Computed values

PET-OMAD-S (machine-learned potential) predicts that MgSiP₂ (space group R3̄m) has a heat of formation of -0.28 eV atom⁻¹.

PBE+SOC gives ordered Hf₀.₅Zr₀.₅WMo (space group Imm2) (remark: doubtful: it includes the strain energy of another functional's geometry) a heat of formation of -0.13 eV atom⁻¹.